DFT results

compound & space group & case & theory & remark & highest zone-center phonon [cm⁻¹] \\
\hline
V$_{6}$Al$_{2}$C & #71 & - & PET-OMat-S (machine-learned potential) & doubtful; without LO-TO splitting & 713 \\
Nb5Ag & Cmmm & -3% uniaxial strain along [100] & DFT-HSE06 & without LO-TO splitting & 239 \\
Ba$_{4}$Y$_{3}$BiO$_{10}$ & #1 & - & DFT-r2SCAN & without LO-TO splitting & 633 \\
ilmenite-type ZnSnO3 & R-3 & +3.6% uniaxial strain along [0001], other dimensions held & PET-MAD-S 1.6 (machine-learned potential) & without LO-TO splitting & 604 \\
InGa3Al4N8 & P3m1 & - & DFT-r2SCAN & without LO-TO splitting & 843 \\
MgGa$_{2}$Te$_{4}$ & #111 & - & DFT-PBEsol & without LO-TO splitting & 271 \\
Sc$_{2}$AuIn & #123 & - & PET-MAD-S 1.6 (machine-learned potential) & without LO-TO splitting & 206 \\
NbRhPb & #216 & - & PET-OMat-S (machine-learned potential) & without LO-TO splitting & 202 \\
Nb$_{3}$Rh & #223 & - & MACE-MPA-0 (machine-learned potential) & without LO-TO splitting & 252 \\
Fe2Pd4CuPt & Cmmm & at 16 GPa & MACE-MPA-0 (machine-learned potential) & without LO-TO splitting & 278 \\
Pt$_{3}$PdSi$_{2}$ & #21 & - & DFT-r2SCAN & without LO-TO splitting & 382 \\
BaRhSi$_{3}$ & #107 & - & DFT-PBEsol & without LO-TO splitting & 322 \\
AuPt2Zn & I-4m2 & - & DFT-r2SCAN & doubtful: differences from other cells or methods may come from unequal k-meshes, smearings or other settings; without LO-TO splitting & 173 \\
BaPtSeO$_{6}$ & #149 & with the lattice vectors of BaPtTeO$_{6}$ & DFT-PBEsol & without LO-TO splitting & 657 \\
WPd$_{3}$ & #194 & - & HSEsol & without LO-TO splitting & 249 \\
Ga$_{4}$SiO$_{4}$ & #82 & - & GFN1-xTB (tight binding) & without LO-TO splitting & 519 \\